Simulation summary

Q: What does PET-OMat-S (machine-learned potential) give for Pd3Pt5 (space group I4/mmm, no. 139)?
A: The Hill-averaged shear modulus G_H is 44.15 GPa, the Hill-averaged Young's modulus is 124.0 GPa, the C11 is 296.1 GPa, the C12 is 154.3 GPa, the C13 is 196.2 GPa and the C33 is 244.8 GPa.